First-principles data

YSc₄N₅ [#87], -1% biaxial strain in the (110) plane by GGA-PBEsol -> lowest optical phonon at the zone centre (negative if imaginary) 188.0 cm⁻¹
Ca₂SnZrO₆ [#225], at 10 GPa by GGA-PBEsol -> lowest optical phonon at the zone centre (negative if imaginary) -258.2 cm⁻¹
Mn₃RhN [#221] by PBE+rVV10L -> lowest optical phonon at the zone centre (negative if imaginary) -121.5 cm⁻¹
Li2TaNbO6 [P4/m] by GGA-PBE -> lowest optical phonon at the zone centre (negative if imaginary) -218.4 cm⁻¹
CdSiN2 [R3m], at 16 GPa by MACE-MPA-0 (machine-learned potential) -> lowest optical phonon at the zone centre (negative if imaginary) 94.84 cm⁻¹
Ba₂Zr₂Ge₃O₁₂ [#148] by rigid-ion Morse (force field) -> lowest optical phonon at the zone centre (negative if imaginary) 94.54 cm⁻¹
ordered InP₀.₅As₀.₂₅Sb₀.₂₅ [#8] by r2SCAN meta-GGA -> lowest optical phonon at the zone centre (negative if imaginary) 40.48 cm⁻¹
ordered Ga₀.₂₅Al₀.₇₅N [#156] by GGA-PBE -> lowest optical phonon at the zone centre (negative if imaginary) 131.2 cm⁻¹, mean electronic relative permittivity 4.840